DFT results

Sn on Mg's site in MgO (Fm-3m) (neutral, 1e20 defects/cm³) was studied in r²SCAN + T-matrix and Boltzmann transport (remark: this method missed its lab check), where its average inverse relaxation time for phonon-defect scattering at 2 THz (force-constant change ΔK only) equals 0.30 ns⁻¹, its average inverse relaxation time for phonon-defect scattering at 3 THz (force-constant change ΔK only) equals 1.9 ns⁻¹, its average inverse relaxation time for phonon-defect scattering at 4 THz (force-constant change ΔK only) equals 9.1 ns⁻¹, its average inverse relaxation time for phonon-defect scattering at 6 THz (force-constant change ΔK only) equals 160 ns⁻¹, its average inverse relaxation time for phonon-defect scattering at 8 THz (force-constant change ΔK only) equals 140 ns⁻¹ and its average inverse relaxation time for phonon-defect scattering at 12 THz (force-constant change ΔK only) equals 170 ns⁻¹.

Within LDA, yttrium-doped TiO2 anatase with interstitial hydrogen (1 Y in place of Ti and 1 H_int in 8 formula units) (most stable of the configurations tested, unstressed, P1 space group, axes in the ideal anatase setting with a ≤ b) (remark: not checked against measurements; the cell is polar, so this may be a frozen ferroelectric's response; includes local shifts around the defects) is found to have an ionic polarization calculated from formal charges of 5.7 μC/cm².

the gas-phase DEA reaction WO(OH) + e⁻ → W(OH)⁻ + O was studied in CCSD(T)//ωB97X-D3(BJ) (remark: not checked against measurements), where its minimum energy thermochemically required for the reaction at 0 K equals 6.74 eV.

Si–Sn oxidation by HO2⁻(aq) in SiGeSn modeled as the SiF3-SnH3 cluster (3 additional explicit water molecules, 1 M etchant, stepwise oxidation) was studied in ωB97M-V/SMD//B3LYP-D4 (remark: this method missed its lab check; in ωB97M-V/SMD it lies below a neighboring minimum, so is no barrier from that side), where its ΔG_TS4 relative to the sum of the isolated reactants (H transfer, T = 25 °C) equals -52.9 kJ mol⁻¹.

Within PBEsol (partly with r²SCAN force constants) + T-matrix and Boltzmann transport, O on P's site in zinc-blende InP (F-43m) (charge -1, no free-carrier scattering) (remark: the same calculation in r2SCAN missed its lab check on dopants that give free carriers; the defect's scattering is probably a little low; from a small supercell, whose images affect the defect strongly) is found to have a defect concentration for a 10% reduction in lattice thermal conductivity at 300 K of 5.7e+18 per cm³ and a defect concentration for a 50% reduction in lattice thermal conductivity at 300 K of 9.9e+19 per cm³.

A C_Si-N_Si pair in diamond cubic elemental silicon (charge 0, C3v symmetry, local vibrational mode: the 2nd highest of 2, 2-fold degenerate) was studied in RPBE at r²SCAN's lattice, where its ω_harm (64-site cell, 1 k-point) equals 657 cm-1.

deposition of solid Mo from gaseous Mo(PF3)6 and N2O by Mo(PF3)6 + 6 N2O → Mo + 6 POF3 + 6 N2, with all other species gaseous was studied in ωB97M-V with measured sublimation enthalpies (remark: this method missed its lab check), where its ΔHr at 298 K equals -20.66 eV.

(cyclopentadienyl)tris(dimethylamido)hafnium adsorbed on dried non-crystalline SiO2 featuring exposed, strained Si sites and free OH groups at an areal density of 1.4 nm⁻² (1.45 nm² supercell) was studied in r²SCAN+rVV10 (remark: not checked against measurements; one patch of a glass that a learned potential made; the adsorbed molecule has a nearly broken bond; the slab has a lower form), where its molecular E_ads, negative for exothermic adsorption equals -3.59 eV.

polar orthorhombic Hf0.5Zr0.5O2 (space group 29) with cation-site Al at 6.25% and compensating O vacancies on 1.56% of the O sublattice (film orientation (111), biaxial strain +2%, one Hf15Zr15Al2O63 SQS, switching path: uniform, via Pbcm, oxygen through the cation planes) was studied in HSE06 on r²SCAN+rVV10 geometries (remark: not checked against measurements), where its ferroelectric switching barrier equals 180.3 meV per formula unit.

Within r²SCAN on r²SCAN+rVV10 geometries, the 180° domain wall on (010) in polar orthorhombic (Pca21) Hf0.750Ti0.250O2 (tetragonal distortion pattern reversed across the wall, polar layers aligned, Pbca-like at the wall, single random configuration of 168 sites) (remark: not checked against measurements) is found to have a domain wall formation energy (DWE) of 12 mJ/m² and a mean barrier for the wall to move one step, held flat (with oxygen crossing the cation plane) of 236 mJ/m².

The reaction [C6H15O3Si]* + Hf(NMe2)4 → NMe2* + [C6H15O3Si]Hf(NMe2)3* (Hf(NMe2)4 = tetrakis(dimethylamido)hafnium) at a full inhibitor layer of trimethoxy(propyl)silane (bound by Si(nPr)(OMe)3 → SiC6H15O3* + ½ H2; 1.8 per nm²) on Pt(111) (clean surface) (1.67 nm² supercell) was studied in optB88-vdW//r²SCAN+rVV10 (remark: not checked against measurements), where its reaction energy to the adsorbed products, relative to the separated reactants equals -0.38 eV.

Be on Ga's site in ZnInGaO4 (R3m) (ordered model, charge -1) was studied in HSE06 (remark: its small supercell probably lowers the symmetry), where its distance between Be and its 5th closest O neighbour equals 3.07 Å and its spring constant along the line from beryllium to the 5th closest oxygen atom equals -1.0 eV/Å².

the loss of CO from Co(CO)2(NO)(OH2) to give Co(CO)(NO)(OH2) in the gas phase was studied in B2GP-PLYP-D3(BJ)//ωB97X-D3(BJ) (remark: not checked against measurements), where its bond dissociation energy D_0 equals 1.53 eV.

Dissolved Pd in titanium(III) nitride (TiN) (Fm-3m, No. 225) (Δμi ≤ 0 and vacancy E_f ≥ 0 as the only bounds on the rich limits, no limits from other compounds) was studied in PBEsol on r²SCAN geometries (remark: the same calculation in r2SCAN missed its lab check), where its Q (V_N mechanism, equilibrium, Ti-rich, from the most stable site) equals 3.52 eV and its activation energy for N-vacancy-mediated diffusion at equilibrium under N-rich conditions, referenced to the most stable site equals 9.95 eV.

N/1H-MoS2 (one N atom, pristine free-standing monolayer) was studied in HSE06-D3(BJ) on r²SCAN+rVV10 geometries (remark: r2SCAN+rVV10 missed the one such barrier measured; bonds of the sheet break open; a trap on the path costs more to leave; the atom probably desorbs more easily than it passes; partly strain, at r2SCAN+rVV10's lattice constant), where its energy barrier from its landing spot through the sheet to the opposite side equals 1.22 eV.

the gas-phase reaction AsH2(vinyl) → AsH3 + C2H2 was studied in ωB97M-V//PBE0-D3(BJ) (remark: not checked against measurements), where its reaction enthalpy change, ΔH_rxn (298 K) equals 144.9 kJ mol⁻¹, its reaction Gibbs free energy at 298 K and 1 bar equals 106 kJ mol⁻¹, its reaction Gibbs free energy at 500 K and 1 bar equals 80 kJ mol⁻¹ and its reaction Gibbs free energy at 700 K and 1 bar equals 53 kJ mol⁻¹.

Within rev-vdW-DF2, N(CH3)2/IrSi(011), Si-terminated, axes b < a < c (remark: this method missed its lab check) is found to have a reaction energy to form it from the gases CH4, NH3 and H2 of 0.75 eV.

Within PBEsol ΔSCF on r²SCAN+rVV10 geometries, a surface Co atom (bonded to H and 9 Co, and to S of the adsorbate; 0.1 Å above the adsorbate-free surface's top heavy atom) beside the adsorbed product of the step EtSH → SEt* + H* (EtSH dissociates at a bond to H) on bare Co(0001) slab (at a coverage of 1.19/nm²) (remark: its lab check passed, but had no case like this; the product may have lower forms; about the mean of a spin-split line) is found to have a Co 2p3/2 binding energy shift relative to the substrate peak of -0.11 eV.

Within r²SCAN+rVV10, the reaction RuCpEt(CO)2 → Ru(C5H5)Et(CO)* + CO* (RuCpEt(CO)2 = dicarbonyl(cyclopentadienyl)(ethyl)ruthenium) at a full inhibitor layer of (dimethylamino)trimethylsilane (bound by SiMe3(NMe2) → SiC5H14N* + ½ H2; 1.9 per nm²) on Ru(0001) (clean surface) (1.57 nm² supercell) (remark: the inhibitors move aside, over an unknown barrier) is found to have an atoms-in-molecules (AIM) charge of the reacting C atom at the transition state of 0.72 e.

An O atom (bonded to 2 Ga and 1 Zn; 2.89 Å from the defect) at an O vacancy holding two H (charge +2; as one H on metal and a hydroxyl; the missing O was bonded to 1 Ga and 3 Zn; nearest metals Zn at 1.8 Å, Zn at 1.9 Å, Zn at 2.1 Å, Ga at 2.4 Å and In at 3.4 Å) in In-Ga-Zn oxide (amorphous, 1:2:1 metal atomic ratio) was studied in HSE06 on r²SCAN geometries (remark: such values missed their lab check; a learned potential made the glass), where its nuclear quadrupole coupling constant C_Q of ¹⁷O equals 5.65 MHz.

AlH(CH2CHCH2)* dissociation into AlH* and CH2CHCH2* on the Al/Ir-terminated IrAl(110) surface was studied in r²SCAN+rVV10//rev-vdW-DF2 (remark: the same calculation in rev-vdW-DF2 missed its lab check), where its Ea from the adsorbed reactant equals 0.60 eV.

Within RPBE//rev-vdW-DF2, the reaction Co(acac)3* → Co(CH3C(O)CHC(CH2)O)(acac)2* + H* on Si-terminated CoSi2(111) (acac: acetylacetonate) (remark: the reactant is unbound in this method, so this means little) is found to have an Ea from the adsorbed reactant of 0.96 eV.

Within RPBE//rev-vdW-DF2, CpH on Ir(211) (remark: the same calculation in rev-vdW-DF2 missed its lab check) is found to have an adsorption energy (negative values indicate binding) of -2.10 eV and a formation energy relative to CH4(g) and H2(g) of 4.40 eV.

Within r²SCAN ΔSCF on HSE06 geometries, an Al atom (bonded to 4 O at 1.80 to 1.89 Å; 5.8 Å into the amorphous Al2O3 from the interface) in a stack of Al2O3/Si(001) stack (remark: atoms' shifts narrowly missed their lab check; one small model of the interface; the frozen core made Al's shifts 12% off in test molecules) is found to have an Al 2p core-level shift with respect to the mean binding energy in the a-Al2O3 interior of 0.67 eV.

Within r²SCAN + T-matrix and Boltzmann transport, S_As in c-boron monoarsenide (charge state +1, free-carrier scattering neglected) (remark: this method missed its lab check on dopants that give free carriers) is found to have a lattice thermal conductivity at 300 K for a defect concentration of 1 × 10¹⁷ cm⁻³ of 1440 W/m·K, a κL at 300 K with 1 × 10¹⁸ defects/cm³ of 1310 W/m·K, a phonon contribution to the thermal conductivity at 300 K with 1 × 10¹⁹ defects per cm³ of 774 W/m·K, a lattice thermal conductivity at 300 K for a defect concentration of 1 × 10²⁰ cm⁻³ of 255 W/m·K and a lattice part of the thermal conductivity at 300 K with 1 × 10²¹ defects per cm³ of 94.3 W/m·K.

the gas-phase DEA reaction SiH2F + e⁻ → SiH2⁻ + F was studied in PBE0-D3(BJ)//ωB97X-D3(BJ) (remark: not checked against measurements), where its minimum energy thermochemically required for the reaction at 0 K equals 4.18 eV.

A surface Si atom (bonded to 4 Ni and Si, and to F of the adsorbate; 0.1 Å above the adsorbate-free surface's top heavy atom) beside reacted HF (split into F (on Si) and H (on Si)) on pristine NiSi(010) in the Pnma setting with b as the smallest lattice parameter (at a coverage of 0.89/nm²) was studied in r²SCAN on r²SCAN+rVV10 geometries (remark: the thin slab distorts; the surface is metastable, as it has a lower form; other products may be lower), where its Bader charge on Si in the ground state equals 1.07 e and its Bader charge of Si with the core hole (hole charge included) equals 0.41 e.

One H2O molecule in hydrogen-containing amorphous carbon (36 at.% H, cell formula C96H54) (at rest in the lowest-energy site of one cell, centered 2.59 Å from the nearest atom of the pristine glass, shortest H–H contact 2.25 Å) was studied in r²SCAN+rVV10 (remark: the glass is a bond-switching model; for the intact gas, which may also react with the glass), where its harmonic vibrational frequency of the guest's 7th highest mode with the glass atoms frozen equals 90 cm-1, its harmonic vibrational frequency of the guest's 8th highest mode with the glass atoms frozen equals 80 cm-1 and its harmonic vibrational frequency of the guest's 9th highest mode with the glass atoms frozen equals 40 cm-1.

the gas-phase dissociative electron attachment e⁻ + RhCp(PH3) → Rh(PH3) + Cp⁻ was studied in PBE0-D3(BJ)//ωB97X-D3(BJ) (remark: not checked against measurements; a ground state's spin is unsure), where its minimum energy thermochemically required for the reaction at 0 K equals 1.15 eV.

A surface O atom (bonded to 3 Zr, and to Zr of the adsorbate; 1.0 Å below the adsorbate-free surface's top heavy atom) beside the adsorbed product of the step O-Zr(NEtMe)3* + H2O → O-Zr(NEtMe)2(OH)* + HNEtMe (earlier: Zr(NEtMe)4 binds at O-H and loses NEtMe as HNEtMe) on hydroxylated m-ZrO2(-111) at a bridging OH coverage of 4.5 nm⁻² (at a coverage of 0.75/nm²) was studied in r²SCAN+rVV10 (remark: the product may have lower forms), where its smallest bond length d(O–Zr) equals 2.20 Å, its longest O–Zr bond equals 2.30 Å and its O–Zr bond length to the adsorbate equals 2.20 Å.

The reaction Al-O + H2O → Al-OH + H-O of one molecule with one Al-O bond in vitreous HfAl2O5 (attack at Al 4-fold coordinated by O, leaving O 3-fold coordinated by Al at 116° and 125° to the reacting bond, one 1.73 Å bond chosen for low TS and product energies) was studied in rev-vdW-DF2 on r²SCAN+rVV10 geometries (remark: not checked against measurements; a learned potential made the glass; the search is unsure in glasses with a metal), where its encounter complex energy relative to the infinitely separated molecule and glass equals 0.27 eV.

The etch step XeF2(g) → F (on 1 Al) + XeF (on 1 Ni) (XeF2 breaking its Xe-F bond) on clean NiAl(110) surface (0.92 nm² surface cell) was studied in r²SCAN+rVV10 (remark: not checked against measurements; no saddle was found), where its energy barrier from the start of the reaction path equals 0.00 eV.